Calculated properties

SevenNet-0 (machine-learned potential) predicts that cubic ordered Ba$_{0.5}$Ca$_{0.5}$Y$_{2}$O$_{4}$ (F$\bar{4}$3m) has a K$_{0}$ of 103 GPa.
rVV10 predicts that rhombohedral Sn$_{3}$TeSe$_{8}$ (R$\bar{3}$m) has a K$_{0}$ of 30 GPa.
SevenNet-0 (machine-learned potential) gives LaYSiO₅ (Pc, No. 7) a K$_{0}$ of 91 GPa.
GGA-PBEsol gives trigonal Cs$_{2}$MgFeH$_{6}$ (P$\bar{3}$m1) a K$_{0}$ of 21 GPa.
GGA-PBEsol predicts that cubic Sc$_{6}$Ga$_{2}$O (Fm$\bar{3}$m) has a K$_{0}$ of 87 GPa.
GGA-PBEsol gives rhombohedral BaAgZn$_{2}$ (R3m) a K$_{0}$ of 43 GPa.
PET-OMAD-S+D3(BJ) (machine-learned potential) gives Zr4TeSSe6 (Pm) a K$_{0}$ of 42 GPa.
r²SCAN gives monoclinic V$_{5}$Cu (P2/m) a K$_{0}$ of 187 GPa.
GGA-PBEsol gives Li3MoO3F3 (R3) a K$_{0}$ of 63 GPa.
GGA-PBEsol gives tetragonal Hg$_{2}$OS (I$\bar{4}$2d) a K$_{0}$ of 75 GPa.
MACE-MPA-0 (machine-learned potential) gives monoclinic Ni$_{7}$Al$_{3}$ (C2/m) a K$_{0}$ of 176 GPa.
GGA-PBEsol gives orthorhombic Ta$_{6}$Ag$_{3}$Au (Amm2) (remark: doubtful: it relaxed to a cell whose proportions differ from the given one's by over 8%) a K$_{0}$ of 190 GPa.
GGA-PBEsol gives PdAuAgCu (P4mm) a K$_{0}$ of 163 GPa.
MACE-MPA-0 (machine-learned potential) gives tetragonal La$_{2}$Y$_{2}$Ge$_{2}$O (I4/mmm) a K$_{0}$ of 60 GPa.
r²SCAN gives monoclinic Sr$_{3}$MgIn$_{2}$ (P2/m) a K$_{0}$ of 27 GPa.
GGA-PBEsol predicts that orthorhombic Zr$_{3}$ZnO (Cmcm) has a K$_{0}$ of 145 GPa.